Simulation summary

CsGeICl2 (Cm)
functional: hybrid DFT (HSE06)
magnetization M: 0.00 μB/atom

Hf3 S1 Te4 (P-3m1, #164)
functional: r²SCAN+rVV10
magnetization M: 0.00 μB/atom

Br2 H1 La1 (P63/mmc, #194)
functional: r²SCAN+rVV10
magnetization M: 0.00 μB/atom

Bi1 Se3 Y1 (R3m, #160)
functional: r²SCAN+rVV10
magnetization M: 0.00 μB/atom

Chevrel-phase PbMo6Se8
functional: DFT (r2SCAN)
magnetization M: 0.00 μB/atom

RbVWBr6 (P3)
functional: r²SCAN+U+rVV10
magnetization M: 0.00 μB/atom

O12 Os2 Sr4 Ti1 Zn1 (P-1, #2)
functional: DFT (r2SCAN)
magnetization M: 0.00 μB/atom

Br4 Co1 Cr1 (P21212, #18)
functional: r²SCAN+U+rVV10
magnetization M: 0.00 μB/atom